Computed values

tetragonal perovskite barium metatitanate, point defect H_{i}, using elemental reference phases for the atomic chemical potentials
functional: r2SCAN with HSE06 band edges
remark: the perfect host is probably unstable at 0 K; a lower state may be missing; not checked against measurements
formation energy with Fermi level in mid gap: -0.47 eV
most stable charge with Fermi level in mid gap: 1 e